First-principles data

r2SCAN predicts that CN3S3Sc8 [R-3m, No. 166] has a N(E_F) of 0.38 per eV per atom.
r2SCAN predicts that C2Sc3Se2Y [P3m1, No. 156] has a N(E_F) of 0.035 per eV per atom.